First-principles data

| compound | symmetry | case | theory | result |
|---|---|---|---|---|
| (401)-oriented Sc5ZrC4 surface | C2/m | - | r²SCAN | γ_surf 1.47 J/m2 |
| Ce6VO12 | R-3 | - | r²SCAN | density 6.51 g/cm3; formation energy ΔE_cp relative to the most competing phases 45 meV atom⁻¹; crystal binding energy relative to isolated atoms 6.87 eV/atom; density of states at the Fermi energy 1.31 per eV per atom |
| Na8Ti8S31 | P1 | - | r2SCAN+rVV10 | formation energy per atom -1.15 eV/atom |
| L12 YAl3 | - | - | LDA | bulk elastic modulus 86 GPa |
| KBa2Y(CN2)4 | P422 | - | r²SCAN | shear modulus 33 GPa; Young's modulus E 85 GPa |
| Fe4RhPt4B | P1 | - | r²SCAN | largest local moment 3.28 μB; μ_0M_s 1.20 T; absolute value of the spin polarization at E_F 39 %; energy by which FM order is favored over the best competing order 41.3 meV per magnetic atom |
| Ra2InSb2F | P4_2/mcm | - | r²SCAN | average volume per atom 35.2 Å^3/atom |
| SrIr2As2 | I4/mmm | (103) surface | r²SCAN | γ_surf 0.63 J/m2 |
| La3MnW5ReO24 | P1 | - | r²SCAN | average volume per atom 14.7 Å^3/atom |
| Zr2V2O | Fd-3m | - | GGA-PBEsol | bulk elastic modulus 173 GPa |
| half-Heusler LiMgSb | F-43m | temperature: 1200 | PET-MAD, by classical dynamics at 300 K | α_L(300 K) from MD with a universal MLIP 19.4 ×10⁻⁶ K⁻¹ |
| Bi13O20 | R3 | - | r²SCAN | bulk elastic modulus 53 GPa |
| Ti3Sn9O16 | C222 | - | r2SCAN+U | density 5.52 g/cm3; formation energy ΔE_cp relative to the most competing phases 34 meV atom⁻¹ |
| CdSnN2 | Pna21 | - | r²SCAN | shear modulus 51 GPa; Young's modulus E 135 GPa |
| (001)-oriented LiCuSb2S4 surface | Pm | - | r²SCAN | γ_surf 0.20 J/m2 |
| NaSr2I5 | Pbam | - | HSE06+D3 | formation energy per atom -1.78 eV/atom |